formula	space group	method	remark	energy of mixing from SiO2 and TiO2 in the P3221 structure [meV/atom]
O₆Si₂Ti	C2, monoclinic	r2SCAN	doubtful: it includes the strain energy of another functional's geometry	4.063